Formula	Symmetry	Functional	Bulk modulus [GPa]
ZrRuNiSi2	#119	PET-OMAD-S (machine-learned potential)	181